First-principles data

Calculations on a neutral Ba interstitial in BaIrPtO6 (P312) (27-atom cell) with B3LYP yield a computed largest energy gap near the Fermi level of 1.208 eV, a total magnetic moment per cell of 7 μB and a largest single-site spin moment (m_max) of 1.016 μB.
With SevenNet-l3i5 (machine-learned potential), we obtain for Pt8CoAuZn6 (Cmmm, #65) a volume per atom of 14.8 Å^3/atom.
With r2SCAN+D3(BJ), we obtain for an aluminum-for-zinc substitution (site 3 of 3) in CaZn11 (I41/amd, #141) (substitution level 1/22) (remark: doubtful: it includes the strain energy of another functional's geometry) a substitution energy E_sub of 0.17 eV.
Calculations on a (110)-oriented film of SrCaSn (~11 Å thick, outermost Ca replaced by Pb) with GGA-PBEsol yield a mean nearest-neighbour distance of 3.283 Å, a thickness t measured between outermost atomic centres of 8.272 Å and a distance from a substituted site to the nearest host atom in the film of 3.268 Å.